DFT results

Within DFT-PBEsol, V₆RuPd (Pm-3, No. 200) is found to have a volume of 13 Å³/atom.
Within DFT-r2SCAN, Y₃LuNi₄Sb₄ (P-43m, No. 215) is found to have a formation energy per atom of -1.0 eV per atom.
Within rVV10, ZnSnS2 (Pmc21) is found to have a formation energy per atom of -0.6 eV per atom.
HfTiCu₄In₂ (P4/mmm, No. 123) was studied in DFT-HSE06, where its formation energy per atom equals -0.2 eV per atom.
RhPt₂Al₄ (R-3m, No. 166) was studied in SevenNet-l3i5 (machine-learned potential), where its volume equals 16 Å³/atom.
Within DFT-r2SCAN, BaPbW2O8 (I-4m2) is found to have a computed bandgap energy of 4.8 eV.
Within DFT-HSE06, Zr₄AgAl₃ (Pmmm, No. 47) is found to have a min. optical phonon freq. at Γ (imag. as negative) of 73.81 cm-1.
PtPdAl₂ (Fm-3m, No. 225) was studied in DFT-PBEsol (remark: without LO-TO splitting), where its highest phonon wavenumber at q = 0 (without LO–TO splitting) equals 294 cm-1.
Within RPA@r²SCAN, Mg₃Nb₂O₈ (R-3m, No. 166) is found to have a formation energy per atom of -2.9 eV per atom.
Within r²SCAN+SOC, SnGeSeTe (R3m, No. 160) is found to have a computed bandgap energy of 0.5 eV.
Within HISS, BaGa₂Sb (P4mm, No. 99) is found to have an electronic DOS in a window of about ±0.2 eV centered on the Fermi energy of 0.292 states/eV per atom and an avg. Fermi velocity v_F of 5.325 10⁵ m/s.
ZnCd4S2Se3 (R3m) (-1% biaxial strain in the (0001) plane) was studied in r²SCAN+rVV10, where its total energy per atom referenced to zero strain equals 1.453 meV per atom and its mean in-plane stress (negative in compression) equals -0.911 GPa.
NbRuRhGa (F-43m, No. 216) was studied in DFT-HSE06 (remark: without LO-TO splitting), where its highest phonon wavenumber at q = 0 (without LO–TO splitting) equals 193 cm-1.
Within DSH, germanium carbide (R3m, No. 160) is found to have a computed bandgap energy of 3.0 eV.
Within DFT-r2SCAN, Ba₄Y₃LuO₁₀ (Cm, No. 8) is found to have a volume of 18 Å³/atom.
Within DFT-PBEsol, HfAu₄Si (Cmmm, No. 65) (in the unit cell of HfAu₄Ga) is found to have an electronic DOS in a window of about ±0.2 eV centered on the Fermi energy of 0.240 states/eV per atom, an intraband plasma frequency ω_p (isotropic average) of 4.433 eV and an orientation-averaged ρλ product of 19.20 10⁻¹⁶ Ω m².
PdAuAgIn (I-4m2, No. 119) was studied in PET-OMat-S (machine-learned potential), where its formation energy per atom equals -0.3 eV per atom.
Cd₂Zn₂Se₃Te (C2, No. 5) was studied in Stillinger-Weber (force field), where its volume equals 27 Å³/atom.
TiVTaS6 (P3m1) was studied in rVV10, where its volume equals 19 Å³/atom.
CdZnTe₂ (Pmm2, No. 25) was studied in RS-DDH, where its computed bandgap energy equals 1.7 eV.
Within DFT-HSE06, TaCoNiCu (Pmmm, No. 47) (in the unit cell of TaRuNiCu) is found to have a magnetic moment of 0.2 μ_B/atom.
Within DFT-r2SCAN, HfV4 (C2/m) (on the lattice of HfNb4) (remark: without LO-TO splitting) is found to have a highest phonon wavenumber at q = 0 (without LO–TO splitting) of 188 cm-1.
CsRbNa₂Se₂ (P4mm, No. 99) was studied in DFT (LDA), where its volume equals 30 Å³/atom.
Na₄BrCl₃ (Amm2, No. 38) was studied in DFT-PBEsol, where its formation energy per atom equals -1.7 eV per atom.
Within DFT-HSE06, ScCuO₂ (P-42₁m, No. 113) (remark: without LO-TO splitting) is found to have a highest phonon wavenumber at q = 0 (without LO–TO splitting) of 548 cm-1.
Sc2Co3Ga (R-3m) was studied in PBEsol+DMFT, where its largest long-lived d-shell local moment in the paramagnetic state equals 0.292 μB, its largest instantaneous d-shell magnetic moment equals 1.451 μB and its ratio of the quasiparticle effective mass to the band mass equals 1.418.
Within SevenNet-l3i5 (machine-learned potential), MnZn₁₂ (Im-3, No. 204) (remark: without LO-TO splitting) is found to have a highest phonon wavenumber at q = 0 (without LO–TO splitting) of 226 cm-1.
TiRhAs (F-43m, No. 216) was studied in DFT-PBEsol, where its B_0 equals 171 GPa.
Within TPSS, MgZn₄SeTe₄ (Imm2, No. 44) (remark: doubtful: it includes the strain energy of another functional's geometry) is found to have a formation energy per atom of -0.5 eV per atom.
Within GFN1-xTB (tight binding), GeBi₂Se₄ (R-3m, No. 166) (under an applied pressure of 1.5 GPa) is found to have a volume of 23 Å³/atom.
thallium tantalum selenide (I-43m, No. 217) was studied in DFT (LDA), where its computed bandgap energy equals 2.0 eV.
ZrPt6Al (P4/mmm) was studied in DFT-r2SCAN, where its volume equals 16 Å³/atom.